First-principles data

At the PET-OMat-S (machine-learned potential) level, WZrC2 in P-6 shows a B_0 of 243 GPa.
According to DFT (PBEsol), SnPtO4 in P2/m, No. 10 has a B_0 of 194 GPa.
According to DFT (PBEsol), AlAu2Cu9 in P-3m1 has a B_0 of 164 GPa.
At the DFT (PBEsol) level, Hf2RhAu3 in P4mm, No. 99 shows a B_0 of 186 GPa.
According to r2SCAN meta-GGA, Ag5ScF8 in C2/m, No. 12 has a B_0 of 47 GPa.
According to DFT (PBEsol), Fr2K6Te3Se in Fmm2, No. 42 has a B_0 of 14 GPa.
According to rVV10, Mg2PbI6 in C2/m, No. 12 has a B_0 of 18 GPa.
According to DFT (PBEsol), Pd3In in Pm-3m, No. 221 has a B_0 of 173 GPa.
At the DFT (PBEsol) level, Pt4AlGa3Ge4 in P-43m, No. 215 shows a B_0 of 132 GPa.
At the r2SCAN meta-GGA level, Cr2Pt3 in I4/mmm, No. 139 (remark: doubtful: it relaxed to a cell whose proportions differ from the given one's by over 8%) shows a B_0 of 201 GPa.
At the r2SCAN meta-GGA level, Ca3Cd6BiSb2 in C2/m, No. 12 shows a B_0 of 45 GPa.
According to DFT (PBEsol), TiPd5Zn in P4/mmm, No. 123 has a B_0 of 164 GPa.
At the PET-OMAD-S (machine-learned potential) level, MgCu4In in F-43m shows a B_0 of 103 GPa.
According to HISS, Cu2InAlSeS3 in P1 has a B_0 of 74 GPa.
According to rVV10, Zr2NbTe2 in I4/mmm, No. 139 has a B_0 of 53 GPa.
At the MACE-MPA-0+D3(BJ) (machine-learned potential) level, Rb2NaTa3O9 in P-3m1, No. 164 shows a B_0 of 186 GPa.
At the DFT (PBEsol) level, CaAgAsO4 in I-4, No. 82 shows a B_0 of 51 GPa.
At the MACE-MPA-0 (machine-learned potential) level, Fe8Ga2AlZn in P-1 shows a B_0 of 175 GPa.
According to DFT (PBEsol), Mo3Pt2Cu3 in P-4m2 has a B_0 of 243 GPa.
At the SevenNet-l3i5 (machine-learned potential) level, Ti3VC3N in Amm2 shows a B_0 of 258 GPa.
At the DFT (PBEsol) level, Sr2ZnO2Cl2 in I4/mmm, No. 139 shows a B_0 of 65 GPa.
According to DFT-LDA, Lu6Pb3O2 in I4/mmm has a B_0 of 89 GPa.
According to rVV10, Sb2SSeTe in P21/m has a B_0 of 28 GPa.
At the DFT (PBEsol) level, Ti2Pt2InBi in I-42d, No. 122 shows a B_0 of 136 GPa.
According to DFT (PBEsol), Ra2YMoO6 in Fm-3m, No. 225 has a B_0 of 149 GPa.
At the PET-MAD-S 1.6+D3(BJ) (machine-learned potential) level, FrLaS2 in P6_3/mmc, No. 194 shows a B_0 of 39 GPa.
At the PET-OMAD-S (machine-learned potential) level, ZnInAsTe in R3m, No. 160 shows a B_0 of 50 GPa.
According to MACE-MPA-0 (machine-learned potential), CsPbTlCl6 in P312 has a B_0 of 10 GPa.
At the PET-OMat-S (machine-learned potential) level, Sc2In2YN5 in C2/m, No. 12 shows a B_0 of 165 GPa.
According to DFT (PBEsol), Y4Hf3ZrPb4 in C2/m, No. 12 has a B_0 of 76 GPa.
At the PET-MAD-S 1.6+D3(BJ) (machine-learned potential) level, MgAl2Se4 in P-42m, No. 111 shows a B_0 of 46 GPa.
At the PET-OMAD-S (machine-learned potential) level, In3Al3As2N3Sb in Cm, No. 8 shows a B_0 of 87 GPa.